Simulation summary

Formula & Space group & System & Method & Remark & log10 of the vacancy-to-host-atom ratio at which half of the hydrogen is trapped at 100 °C & log10 of the vacancy-to-host-atom ratio at which half of the hydrogen is trapped at 400 °C & log10 of the vacancy-to-host-atom ratio at which half of the hydrogen is trapped at 800 °C \\
\hline
orthorhombic TiSi₂ & Fddd & H bound to the Si vacancy & r2SCAN+rVV10 on rescaled r2SCAN geometries & not checked against measurements & -11.1 & -6.2 & -4.0 \\